When Fe3Zn (I4/mmm, tetragonal) is calculated with optPBE-vdW, the ΔHf is 0.0 eV per atom. We ran DFT-HSE06 on PdAu2Al4 (R-3m, rhombohedral) (remark: doubtful: it includes the strain energy of another functional's geometry) and found that its ΔHf is -0.5 eV per atom. We ran DFT-PBEsol on YGe3 (I4/mmm, tetragonal) and found that its ΔHf is -0.5 eV per atom. When Ga3B3As4Sb2 (P3m1) is calculated with PET-MAD-S 1.6 (machine-learned potential), the ΔHf is 0.0 eV per atom. When TaAu6Ni (P4/mmm, tetragonal) is calculated with vdW-DF2, the ΔHf is 0.2 eV per atom. When HfTa3V4 (P4/mmm, tetragonal) is calculated with DFT-r2SCAN, the ΔHf is 0.1 eV per atom. We ran RPA@PBEsol on NbRuCoTi (F-43m) (remark: not the ground state; doubtful: it includes the strain energy of another functional's geometry) and found that its ΔHf is -0.3 eV per atom. We ran optB88-vdW on Zn3AsCl3 (Pm, monoclinic) and found that its ΔHf is -0.9 eV per atom. When LaBiO2Te (P21/m, monoclinic) is calculated with DFT-PBEsol, the ΔHf is -2.0 eV per atom. When HfTi2S6 (C2/m) is calculated with DFT-PBEsol, the ΔHf is -1.2 eV per atom. When Ba2WGaO6 (Fm-3m, cubic) is calculated with DFT-r2SCAN, the ΔHf is -2.6 eV per atom. We ran rMS-RPBEl on HfZrPd12In2 (I4/mmm, tetragonal) and found that its ΔHf is -0.7 eV per atom. We ran DFT (LDA) on CsNa2Cl3 (P-3m1, trigonal) and found that its ΔHf is -2.0 eV per atom. When Zr3Rh (Pm-3n, cubic) is calculated with DFT-HSE06 (remark: doubtful: it includes the strain energy of another functional's geometry), the ΔHf is -0.4 eV per atom. We ran MACE-MPA-0 (machine-learned potential) on Zr2MgN (Cmcm, orthorhombic) and found that its ΔHf is -0.9 eV per atom. We ran MS1 on ScSeCl (Pmmn) (remark: doubtful: it includes the strain energy of another functional's geometry) and found that its ΔHf is -2.0 eV per atom. When Na2CuBr4 (Cmmm, orthorhombic) is calculated with DFT-HSE06 (remark: doubtful: it includes the strain energy of another functional's geometry), the ΔHf is -1.2 eV per atom. We ran r²SCAN+D3(BJ) on Sr3Tl (P4/mmm, tetragonal) (remark: doubtful: it includes the strain energy of another functional's geometry) and found that its ΔHf is -0.3 eV per atom. When Fe7InAl4 (P-3m1, trigonal) is calculated with DFT-HSE06, the ΔHf is -0.1 eV per atom. We ran revTPSS on Zn2Cd3S3Te2 (R3m) (remark: doubtful: it includes the strain energy of another functional's geometry) and found that its ΔHf is -0.5 eV per atom. When Na2LaScTe4 (P2/m) is calculated with DFT-HSE06, the ΔHf is -1.5 eV per atom. We ran DFT-PBEsol on Mn2Ni2PdCu (I4mm) and found that its ΔHf is 0.0 eV per atom. We ran DFT-r2SCAN on HfCuIn (P-62m) and found that its ΔHf is -0.2 eV per atom. When PbMgSn2SeS3 (Cm, monoclinic) is calculated with DFT (LDA) (remark: doubtful: it includes the strain energy of another functional's geometry), the ΔHf is -0.7 eV per atom.